Compound, Space group, Case, Theory, Remark, Result
CrMnNi6, "P4/mmm, tetragonal", -, GGA-PBEsol, -, DOS within ~0.2 eV of E_F 1.066 states/eV per atom; spin polarisation near the Fermi level 39.81 %; maximum spin magnetic moment on a single atom 3.214 μB; magnetocrystalline anisotropy energy (positive for an easy axis) -0.001 meV per atom; magnetocrystalline anisotropy energy density (positive for an easy axis) -0.011 MJ/m³; μ_orb of the most magnetic element 0.020 μB
Ir4Ni3Ag, "P-4m2, tetragonal", in the Co4Ni3Ag lattice, r²SCAN-L, -, DOS within ~0.2 eV of E_F 0.943 states/eV per atom
ScNb2Al4, "I4/mmm, tetragonal", in the LuNb2Al4 lattice, GGA-PBEsol, -, DOS within ~0.2 eV of E_F 0.490 states/eV per atom
Fe5CoPd2Ni2, "P4/mmm, tetragonal", -2% (001) biaxial strain, r²SCAN, -, DOS within ~0.2 eV of E_F 0.602 states/eV per atom; spin polarisation near the Fermi level -56.46 %; maximum spin magnetic moment on a single atom 3.178 μB; average in-plane stress (σ_xx + σ_yy)/2 (tensile > 0) -3.778 GPa
SrPtMnGe2, "I-4m2, tetragonal", -, vdW-DF, -, DOS within ~0.2 eV of E_F 0.517 states/eV per atom; spin polarisation near the Fermi level 17.98 %; maximum spin magnetic moment on a single atom 3.150 μB
TiMoNiAl5, "Pmm2, orthorhombic", -, r²SCAN, -, DOS within ~0.2 eV of E_F 0.540 states/eV per atom
FePd6Ni2, "Fmmm, orthorhombic", +2.4% (001) biaxial strain, r²SCAN, -, DOS within ~0.2 eV of E_F 0.679 states/eV per atom; spin polarisation near the Fermi level -57.85 %; maximum spin magnetic moment on a single atom 3.437 μB
HfZrCo2Zn2, "Amm2, orthorhombic", under +1.5% shear between [010] and [100], LDA, -, DOS within ~0.2 eV of E_F 0.565 states/eV per atom
Hf3Zr3CoBi2, "P-62m, hexagonal", -0.5% (0001) biaxial strain, MGGAC, -, DOS within ~0.2 eV of E_F 0.668 states/eV per atom
Rb2VBr5, I4mm, -, rSCAN, "doubtful: the average over energy may be far from the value at the Fermi level itself, and can even change the other way", DOS within ~0.2 eV of E_F 0.696 states/eV per atom
trinickel silicide, "Pm-3m, cubic", -, SCAN, -, DOS within ~0.2 eV of E_F 0.532 states/eV per atom; mean Fermi velocity ⟨v_F⟩ 1.585 10⁵ m/s
TiPdSi, P63mc, -, optB88-vdW, -, DOS within ~0.2 eV of E_F 0.403 states/eV per atom; energy difference ΔE with respect to the Pnma phase 108.2 meV per atom
Na2Zn2GeSn, P-6m2, -, PBEsol+SOC, doubtful, DOS within ~0.2 eV of E_F 0.358 states/eV per atom
IrGe, "Pnma, orthorhombic", -, r²SCAN, -, DOS within ~0.2 eV of E_F 0.510 states/eV per atom
Ti2Sn, "P63/mmc, hexagonal", +2.4% (10-10) biaxial strain, r²SCAN, -, DOS within ~0.2 eV of E_F 0.554 states/eV per atom; strain energy 14.70 meV per atom; average in-plane stress (σ_xx + σ_yy)/2 (tensile > 0) 5.085 GPa
YFeGa, P4/nmm, -2% biaxial strain in the (110) plane, GGA-PBEsol, -, DOS within ~0.2 eV of E_F 0.786 states/eV per atom; strain energy 9.448 meV per atom; average in-plane stress (σ_xx + σ_yy)/2 (tensile > 0) -4.146 GPa
PbCuPt2O6, Cmmm, -, mTASK, -, DOS within ~0.2 eV of E_F 0.341 states/eV per atom; spin polarisation near the Fermi level -43.87 %; maximum spin magnetic moment on a single atom 0.428 μB
Hf3CdC, "Cmcm, orthorhombic", in the Hf3AlC lattice, GGA-PBEsol, -, DOS within ~0.2 eV of E_F 0.583 states/eV per atom
Cu2Se3, "R-3m, rhombohedral", in the Cu2Te3 lattice, HSE06+D3(BJ), -, DOS within ~0.2 eV of E_F 0.487 states/eV per atom
Nb2Co3Al, "P4/mmm, tetragonal", +3% (110) biaxial strain, LDA, -, DOS within ~0.2 eV of E_F 0.910 states/eV per atom
SrCrFeP2, "I-4m2, tetragonal", -, GGA-PBEsol, -, DOS within ~0.2 eV of E_F 0.678 states/eV per atom; spin polarisation near the Fermi level -30.44 %; Hill-averaged shear modulus G_H 46.23 GPa; Young's modulus (Voigt–Reuss–Hill average) 117.8 GPa; elastic stiffness constant C11 168.2 GPa; elastic stiffness constant C12 63.91 GPa
Rh5Cu2, "Immm, orthorhombic", +1.2% axial strain in the [001] direction, HSE12s, -, DOS within ~0.2 eV of E_F 0.719 states/eV per atom; strain energy 1.403 meV per atom; uniaxial stress σ (positive in tension) 2.842 GPa
CaLaIr4As4, "P4/mmm, tetragonal", -, EV93, -, DOS within ~0.2 eV of E_F 0.494 states/eV per atom
V5Se2, "I4/mmm, tetragonal", -, HSE12, -, DOS within ~0.2 eV of E_F 0.559 states/eV per atom